compound & system & theory & remark & isotropic ¹⁷O hyperfine constant a$_{iso}$ [MHz] & ¹⁷O hyperfine tensor eigenvalue closest to zero [MHz] & intermediate-magnitude principal value of the ¹⁷O hyperfine tensor [MHz] & largest-magnitude ¹⁷O A-tensor principal component [MHz] \\
\hline
low-density amorphous InGaZnO$_4$ (5.53 g/cm³) & O atom (neighbours Ga at 1.89 Å (which has 4 O), Zn at 2.07 Å (5 O), In at 2.18 Å (5 O), In at 2.34 Å (6 O); H at 2.25 Å; 2.25 Å from the defect) at interstitial H (charge 0; as H on metal; nearest metals Zn at 1.8 Å, In at 2.4 Å, Zn at 2.5 Å, In at 2.9 Å and Ga at 3.2 Å) & HSE06 on r2SCAN geometries & a learned potential made the glass; this form is never the stable one in HSE06 & -48.0 & -35.6 & -35.8 & -72.5 \\